At the rev-vdW-DF2 level, WF6_ad on the Si termination of tetragonal WSi2(112) already bearing I adatoms at an areal density of 4.8 nm⁻² (lateral cell area: 1.24 nm²) (remark: this method missed its lab check on clean surfaces) shows a chemisorption or physisorption energy (negative if bound) of -0.23 eV. At the RPBE-D3//r2SCAN+rVV10 level, MoO2Cl2 adsorption on SH- and H-covered Ge(100)-2×1, one SH and one H per dimer, all SH on the same side of the row (adsorbed without dissociation, 0.78/nm²) (remark: not checked against measurements) shows an E_slab+ads − E_slab − E_ads,free of -0.54 eV. At the r2SCAN+rVV10 level, HBr on a GaAs(110) slab terminated by one OH per top Ga atom and one H per top As atom (adsorbed without dissociation, 0.74/nm²) (remark: not checked against measurements; the surface is metastable, as it has a lower form; at best metastable, as a reacted form is lower in r2SCAN+rVV10) shows an E_slab+ads − E_slab − E_ads,free of -0.28 eV. At the HSE06-D3//r2SCAN+rVV10 level, SiH2Cl2 on clean monoclinic ZrO2(001) (adsorbed without dissociation, 0.93/nm²) (remark: not checked against measurements; the surface is metastable, as it has a lower form; at best metastable, as a reacted form is lower in r2SCAN+rVV10; a bond of the surface opens) shows an E_slab+ads − E_slab − E_ads,free of -2.55 eV. According to r2SCAN+rVV10, BF3 adsorbed on the bare (0001) facet of Ti (adsorbed without dissociation, 0.84/nm²) (remark: this method missed its lab check; the slab's magnetism is unchecked; the slab's magnetism is probably much exaggerated; at best metastable, as a reacted form is lower in r2SCAN+rVV10) has an E_slab+ads − E_slab − E_ads,free of -1.52 eV. At the rev-vdW-DF2 level, NiCl2 on Ni/Si-terminated NiSi(111) in the presence of preadsorbed hydrogen (2.6 × 10¹⁴ atoms/cm²) (lateral cell area: 1.16 nm²) (remark: this method missed its lab check on clean surfaces; the layer rearranges into a higher form than its reference, and a lower one may exist; it may split as it lands) shows a chemisorption or physisorption energy (negative if bound) of -4.00 eV and a change in adsorption energy relative to the clean surface (positive = weaker binding) of 0.14 eV. According to r2SCAN+rVV10//rev-vdW-DF2, AlH(CH3)2 adsorbed on Al-terminated RuAl(100) precovered with 2.5 Me-amd per nm² (1.61 nm² cell, Me-amd: N,N'-dimethylacetamidinate) (remark: the same calculation in rev-vdW-DF2 missed its lab check on clean surfaces) has a chemisorption or physisorption energy (negative if bound) of -2.02 eV. At the rev-vdW-DF2 level, CH3 adsorbed on Mo(321) with a precoverage of 1.2 C6H6 nm⁻² (lateral cell area: 1.67 nm²) (remark: this method missed its lab check on clean surfaces) shows a chemisorption or physisorption energy (negative if bound) of -2.78 eV. According to r2SCAN+rVV10//rev-vdW-DF2, atomic Cl adsorbed on Si-terminated CoSi2(111) precovered with 3.4 (EtCp) per nm² (lateral cell area: 1.49 nm²) (remark: the same calculation in rev-vdW-DF2 missed its lab check on clean surfaces; the layer rearranges into a lower form than its reference) has a chemisorption or physisorption energy (negative if bound) of -3.00 eV. At the r2SCAN+rVV10//rev-vdW-DF2 level, cyclo-CH2CH2CH2CH2CHCH adsorbed on Ir(100) (remark: the same calculation in rev-vdW-DF2 missed its lab check) shows a chemisorption or physisorption energy (negative if bound) of -2.10 eV and a formation energy with CH4(g) and H2(g) as reference states of 3.81 eV. According to r2SCAN+rVV10, pyridine adsorbed on GaN(10-10), with one F on each top Ga and one H on each top N (adsorbed without dissociation, 1.01/nm²) (remark: not checked against measurements) has an E_slab+ads − E_slab − E_ads,free of -0.76 eV. According to RPBE-D3//r2SCAN+rVV10, acetic acid adsorbed on AlN(0001), with three F for every four top Al atoms (adsorbed without dissociation, 1.00/nm²) (remark: not checked against measurements; the slab has an unscreened polarization field; a bond of the surface opens) has an E_slab+ads − E_slab − E_ads,free of -2.59 eV. At the RPBE//rev-vdW-DF2 level, adsorbed I atom on the (111) surface of Rh precovered with 1.3 CF3C(O)CHC(O)CF3 per nm² (1.57 nm² cell, hfac: hexafluoroacetylacetonate) (remark: the same calculation in rev-vdW-DF2 missed its lab check on clean surfaces) shows a chemisorption or physisorption energy (negative if bound) of -2.64 eV. At the RPBE-D3//r2SCAN+rVV10 level, MoCl5 adsorbed on a free monolayer of h-BN (coverage 0.74 per nm², intact) (remark: not checked against measurements) shows an E_slab+ads − E_slab − E_ads,free of -0.47 eV. According to HSE06-D3//r2SCAN+rVV10, Me2NH/GaP(110) (clean surface) (adsorbed without dissociation, 0.80/nm²) (remark: the same calculation in r2SCAN+rVV10 missed its lab check) has an E_slab+ads − E_slab − E_ads,free of -1.64 eV. According to r2SCAN+rVV10//rev-vdW-DF2, CH3 adsorbed on Al-terminated γ-TiAl(110) precovered with 4.4 N(CH3)2 per nm² (lateral cell area: 1.37 nm²) (remark: the same calculation in rev-vdW-DF2 missed its lab check on clean surfaces; the slab's lower magnetic state isn't used) has a chemisorption or physisorption energy (negative if bound) of -1.58 eV and a change in adsorption energy relative to the clean surface (positive = weaker binding) of 0.10 eV.